Computed values

[HSE06 hybrid DFT] hexagonal La2O3 (space group P-3m1), Zn on La's site, charge +2, spin 3/2, about C3v symmetry, nucleus: La with 7 O at 2.32 to 2.78 Å, 5.33 Å from the atom with the most spin, mean of 3 alike (remark: a lower, rearranged state exists; the ground state is unsure; the isotropic part lacks core polarization): isotropic hyperfine constant a_iso of ¹³⁹La = 0.91 MHz, b(¹³⁹La) (A∥ = a_iso + 2b) = 0.45 MHz
[HSE06 hybrid DFT] monoclinic HfO2 (space group P21/c), La on Hf's site next to Zr on Hf's site, charge 0, spin 1/2, about C1 symmetry, nucleus: La with 7 O at 2.24 to 2.44 Å, part of the defect, 2.36 Å from the atom with the most spin (remark: the isotropic part lacks core polarization): isotropic hyperfine constant a_iso of ¹³⁹La = 129 MHz, b(¹³⁹La) (A∥ = a_iso + 2b) = 40.7 MHz
[r2SCAN on HSE06 geometries] ordered Hf₀.₅Zr₀.₅O₂ (space group Pc), (Al(Zr)–La(Zr)) defect complex, polar orthorhombic phase, Hf and Zr in alternate (001) planes, charge -1, spin 1/2, about C1 symmetry, nucleus: La with 8 O at 2.31 to 2.90 Å, part of the defect, 4.48 Å from the atom with the most spin (remark: this charge is never the stable one; the isotropic part lacks core polarization): isotropic hyperfine constant a_iso of ¹³⁹La = 83.1 MHz, b(¹³⁹La) (A∥ = a_iso + 2b) = 24.8 MHz
[HSE06 hybrid DFT] zircon-type hafnium(IV) silicate, (La(Hf)–V(O)) defect complex, charge +2, spin 1/2, about C1 symmetry, nucleus: La with 7 O at 2.28 to 2.44 Å, part of the defect, 4.83 Å from the atom with the most spin (remark: the defect's images may have set the spin's place; the isotropic part lacks core polarization): isotropic hyperfine constant a_iso of ¹³⁹La = 13.3 MHz, b(¹³⁹La) (A∥ = a_iso + 2b) = 8.39 MHz